Computed values

| crystal | case | method | remark | initial-state O 1s binding-energy shift (relative to its element's mean in the defect-free film) [eV] | initial-state O 1s binding-energy shift (relative to the same atom without the defect) [eV] |
|---|---|---|---|---|---|
| glassy InGaZnO4 | O atom (bonded to 3 In and 1 Zn; 2.89 Å from the defect) at interstitial H (charge +1; as a hydroxyl; nearest metals Zn at 2.3 Å, In at 2.5 Å, In at 2.6 Å, Ga at 2.8 Å and Zn at 3.0 Å) | r²SCAN | not checked against measurements; a learned potential made the glass; without the cell's charged background, about 0.2 eV higher per unit of positive charge; with the core hole its sign may differ | -0.17 | 0.10 |